Simulation summary

GGA-PBE run on LaHgTl in P6_3mc finished: density = 10.36 g/cm³, energy above competing phases = -12 meV/atom, cohesive energy = 2.60 eV/atom, states at Fermi level = 0.09 per eV per atom
r2SCAN+U run on Mn3Nb6O11 in P-3m1 finished: density = 6.08 g/cm³, energy above competing phases = -45 meV/atom
r2SCAN+U run on Cr3V2O10 in P1 finished: density = 4.72 g/cm³
GGA-PBE run on Cu3Au-type NbIr3 finished: density = 18.44 g/cm³, energy above competing phases = 10 meV/atom, cohesive energy = 7.87 eV/atom, states at Fermi level = 0.36 per eV per atom; vs experimental value: density = 18.8 g/cm³ (L12)